Simulation summary

Task: estimate the DFT-r2SCAN result for TiNbCP (#186).
Answer: bulk elastic modulus 216 GPa

Task: estimate the r2SCAN+U result for Cu$_3$Fe$_4$(PO$_4$)$_6$ (#2).
Answer: n(Cu 3d) per atom summed over filled states 9.2, barycentre of the filled part of the Cu 3d band referenced to the valence band edge E$_v$ -3.33 eV, n(Fe 3d) per atom summed over filled states 5.6, barycentre of the filled part of the Fe 3d band referenced to the valence band edge E$_v$ -5.89 eV, n(P 3p) per atom summed over filled states 1.0 and barycentre of the filled part of the P 3p band referenced to the valence band edge E$_v$ -5.41 eV

Task: estimate the DFT-r2SCAN result for YScMg$_4$ (#71).
Answer: density of electronic states at ε$_F$ 0.78 per eV per atom

Task: estimate the DFT-HSE06 result for NaInSn (P63mc).
Answer: theoretical E$_{gap}$ with SO coupling 0.00 eV